- WMo2VS3O5 [Cm, no. 8]: PBE+D3(BJ) energy of mixing from WMo2VS8 and WMo2VO8 in the Cm structure 52.84 meV/atom